{"formula": "amorphous InGaZnO₄ generated with a cooling rate of 270 K/ps", "case": "O atom (bonded to 1 In and 2 Ga; 3.32 Å from the defect) at an O vacancy (charge +2; the missing O was bonded to 3 In; nearest metals In at 2.3 Å, In at 2.5 Å, In at 2.7 Å, In at 3.2 Å and Ga at 3.5 Å)", "xc": "r²SCAN", "remark": "not checked against measurements; a learned potential made the glass; without the cell's charged background, about 0.2 eV higher per unit of positive charge; with the core hole its sign may differ", "ΔE_B(O 1s, initial state) with respect to the pristine-film O average [eV]": 0.20, "initial-state contribution to the O 1s binding energy shift, referenced to the same atom with no defect present [eV]": 0.14}